Computed values

| Compound | Space group | Case | Functional | Remark | Result |
|---|---|---|---|---|---|
| Cd2HgS3 | Cmc21 | (100) surface, 18.6 Å film | hybrid DFT (HSE06) | - | theoretical minimum direct energy gap 1.938 eV |
| Hf$_{3}$SnSSe$_{7}$ | P3m1, no. 156 | neutral Se vacancy (V$_{Se}$) (site 5 of 7), 36-atom supercell, referenced to the pure elements | r²SCAN+D3(BJ) | - | defect formation enthalpy ΔH$_{f}$ 4.09 eV |
| PtGaGe | F-43m, no. 216 | substitutional Cu on the Pt site (Cu$_{Pt}$), 1 of 8 replaced | DFT (r2SCAN) | - | energy of substitution 1.53 eV |
| HgZnTe$_{2}$ | Pna2$_{1}$, no. 33 | - | hybrid DFT (HSE06) | - | mean atomic volume 32.0 Å³/atom |
| B$_{4}$PAs$_{2}$Sb | Cm, no. 8 | - | PET-MAD-S 1.6 (machine-learned potential) | - | Debye temperature from elastic wave velocities 645.7 K |
| MgZnBiSbN$_{4}$ | Pc, no. 7 | - | DFT (PBEsol) | - | ΔE$_{mix}$ vs. Pmn21 Mg$_{2}$BiSbN$_{4}$ and Pmn21 Zn$_{2}$BiSbN$_{4}$ 2.559 meV per atom |
| monoclinic LaNbO$_{4}$ | - | substitutional Cd on the Nb site (Cd$_{Nb}$), 1 of 4 replaced | hybrid DFT (HSE06) | doubtful: it includes the strain energy of another functional's geometry | energy of substitution 12.93 eV |
| ZnSnS$_{3}$ | R-3, no. 148 | - | HSE06+D3 | - | mean atomic volume 21.6 Å³/atom |
| MgAgAs-type TmAuSn | - | - | DFT (PBEsol) | - | density of electronic states g(E) within roughly 0.4 eV on either side of the Fermi level 2.614 states/eV per atom; spin polarization near the Fermi level -81.50 %; max. atomic spin moment m$_{s}$ 1.443 Bohr magnetons |
| CdHgSSe | Pmn2$_{1}$, no. 31 | (100) face, film thickness 10.6 Å | hybrid DFT (HSE06) | - | theoretical E$_{g}$ 1.84 eV |
| BiTe$_{2}$Br$_{4}$ | P-1, no. 2 | substitutional Se on the Te site (Se$_{Te}$) (site 2 of 2), 1 of 8 replaced | r²SCAN+D3(BJ) | - | energy of substitution 0.00 eV |
| IrB | Pnma, no. 62 | (010) face, film thickness 3.8 Å | HSEsol | doubtful | WF 5.29 eV |
| Ti$_{4}$GeSi | P4/mcc, no. 124 | (101) face, film thickness 5.8 Å | N12 | - | WF 3.36 eV |
| GaBAs$_{2}$ | P3m1, no. 156 | neutral antisite B on the Ga sublattice (B$_{Ga}$) (site 1 of 3), 48-atom supercell, referenced to the pure elements | hybrid DFT (HSE06) | doubtful: it includes the strain energy of another functional's geometry | defect formation enthalpy ΔH$_{f}$ 0.59 eV |
| CrRh$_{2}$ | - | (10-10)-oriented film, with a thickness of about 12 Å | DFT (r2SCAN) | doubtful | density of electronic states g(E) within roughly 0.2 eV on either side of the Fermi level 1.044 states/eV per atom; spin polarization near the Fermi level 49.02 %; max. atomic spin moment m$_{s}$ 3.423 Bohr magnetons |
| orthorhombic Ba₄CoTaO₈ | Cmmm, #65 | Cs-on-Ba substitution (site 2 of 2), 1 in 12 | PBEsol+DMFT | - | largest screened d-shell local moment in the paramagnetic phase 3.661 Bohr magnetons; max. instantaneous d moment 3.701 Bohr magnetons |